Calculations on an isolated Ni⁰–Lu⁰ atom pair (minimum-energy electronic state among those found) with scalar-relativistic r2SCAN yield a highest occupied molecular orbital (HOMO) energy at r = 1.3 Å of -3.05 eV, a highest occupied molecular orbital (HOMO) energy at r = 1.4 Å of -3.28 eV, a highest occupied molecular orbital (HOMO) energy at r = 1.5 Å of -3.31 eV, a highest occupied molecular orbital (HOMO) energy at r = 1.6 Å of -3.35 eV, a highest occupied molecular orbital (HOMO) energy at r = 1.8 Å of -3.43 eV and a highest occupied molecular orbital (HOMO) energy at r = 2 Å of -3.55 eV.